Calculated properties

At the RPBE level, Cl at the (20-21)[1-210] symmetric tilt grain boundary in hcp Ru (one solute atom per 0.72 nm²) (remark: the same calculation in r2SCAN missed its lab check) shows a segregation energy from a substitutional site in bulk Ru (negative if bound) (most stable site) of -1.34 eV.
At the r2SCAN meta-GGA level, Mn at the coincidence-site interface joining Ru(0001) to TiN(001) (interfacial solute density of one atom per 1.01 nm², 16:11 surface cells in coincidence at 4.3°, TiN side strained by 3.1% and -0.2%) (remark: not checked against measurements; an idealized interface, with no sites tried inside the TiN) shows a segregation energy from a substitutional site in bulk Ru (negative if bound) (most stable site) of -0.51 eV.
According to r2SCAN meta-GGA, Al at the coincidence interface of Ru(0001) with Ti(0001) (substituting on the most open Ru site, one solute atom per 1.01 nm², matched at 16:13 surface cells, rotated by 13.9°, Ti strained by 2.2% and 2.2%) (remark: not checked against measurements; an idealized interface, with no sites tried inside the Ti) has a segregation energy from a substitutional site in bulk Ru (negative if bound) of -0.12 eV.
At the r2SCAN meta-GGA level, tin at the coincidence-lattice interface between Ru(0001) and the N-terminated (0001) face of WC-type TaN (substitution at the most open Ru site, coverage one solute per 1.01 nm², 16 and 13 surface cells matched, relative rotation 13.9°, TaN strained 2.2% and 2.2%) (remark: not checked against measurements; an idealized interface, with no sites tried inside the TaN) shows a segregation energy from a substitutional site in bulk Ru (negative if bound) of -0.25 eV.